Simulation summary

Q: What does PBEsol on HSE06 geometries give for the Sc_Hf-C_O complex in monoclinic hafnia (space group P21/c, #14) (charge +1, spin 1, on the O site with 3 Hf at a mean 2.08 Å, about C1 symmetry, nucleus: Sc with 6 O at 2.06 to 2.19 Å and 1 C at 2.31 Å, part of the defect, 2.31 Å from the atom with the most spin) (remark: the ground state is unsure)?
A: The Voronoi spin population of the atom is 0.111 electrons.

Q: What does r2SCAN+rVV10 give for the band of the bend of OH bonded to Ge (the lower in wavenumber of 2 such; one mode per cell) at the reacting site after the step Ge-O-H* + HfCl4 → Ge-O-HfCl3* + HCl (earlier: GeCl4 binds at O-H and loses Cl as HCl, then H2O replaces the grafted group's Cl with OH, releasing HCl (three times)) on hydroxylated α-cristobalite SiO2(101) (single silanols, 4.9 OH/nm²) (1.6 nm² cell) (remark: such values missed their lab check in r2SCAN+rVV10; the product may have lower forms)?
A: The harmonic wavenumber is 936 1/cm and the harmonic frequency with H replaced by D is 690 1/cm.

Q: What does RPBE at r2SCAN's lattice give for the Mn_Ga-Be_Ga complex in wurtzite gallium nitride (space group P63mc, #186) (charge +1, Cs symmetry)?
A: The average distance between the defect Be atom and 3 neighboring N atoms is 1.747 Å.

Task: estimate the RPBE at r2SCAN's lattice result for a Si_Al center in theta-aluminum oxide (charge +1, Cs symmetry, atom: the defect's Si, with 4 O as neighbours).
Answer: highest local vibrational mode (LVM) frequency with only this atom allowed to move 667 1/cm